First-principles data

- RhMg0.267Ga0.733 in Pm-3m, random solid solution: r²SCAN alloy formation energy relative to the end members -111.3 meV/atom, alloy interaction parameter -1.138 eV per shared site, crystallographic density Dx 9.72 g/cm3, unit-cell volume increase over the Vegard value -1.0 %
- Co1.5Mo0.5B in I4/mcm, random solid solution: r²SCAN alloy formation energy relative to the end members 97.9 meV/atom, alloy interaction parameter 0.783 eV per shared site, net magnetic spin moment μ_spin 0.65 μB per atom, crystallographic density Dx 8.49 g/cm3, unit-cell volume increase over the Vegard value 2.0 %
- YZn0.267Mg0.733 in Pm-3m, random solid solution: r²SCAN alloy formation energy relative to the end members 15.8 meV/atom, alloy interaction parameter 0.162 eV per shared site, crystallographic density Dx 3.92 g/cm3, unit-cell volume increase over the Vegard value -0.3 %
- Ta0.25W0.75S2 in R3m, random solid solution: r2SCAN+rVV10 alloy formation energy relative to the end members 3.4 meV/atom, alloy interaction parameter 0.054 eV per shared site, net magnetic spin moment μ_spin 0.01 μB per atom, crystallographic density Dx 7.49 g/cm3, unit-cell volume increase over the Vegard value -1.2 %